Computed values

Crystal & Space group & Theory & Result \\
\hline
SrGa2I8 & C2/m & r2SCAN+rVV10 & quadrupole coupling size (Ga) 11.2 MHz; highest NQR line (Ga) 5.61 MHz \\
KSrAsO4·8H2O & I41md & DFT (r2SCAN) & quadrupole coupling size (Sr) 27.1 MHz; highest NQR line (Sr) 4.18 MHz; field gradient Vzz (As) 1.53 ×10²¹ V/m²; field gradient's asymmetry (As) 0.75; quadrupole coupling size (As) 11.5 MHz; highest NQR line (As) 6.26 MHz \\